Task: estimate the r2SCAN molecular dynamics result for the recoil ejection of SiH from the surface of initially bare Si(100), with buckled dimers (p(2×2)), then modified (added H: 1.7 per nm²) (kick along the outward normal to the group SiH as a whole, which has 3 Si-Si bonds to the surface and whose Si lies 1.38 Å below the highest atom, 1.18 nm² cell at 0 K, one trajectory after a recoil of 9.505 eV).
Answer: magnetisation integrated within the SiH group's atomic spheres at t = 74.69 fs 0.19 Bohr magnetons, magnetisation integrated within the SiH group's atomic spheres at t = 94.27 fs 0.24 Bohr magnetons, magnetisation integrated within the SiH group's atomic spheres at t = 114.07 fs 0.27 Bohr magnetons and magnetisation integrated within the SiH group's atomic spheres at t = 131.67 fs 0.28 Bohr magnetons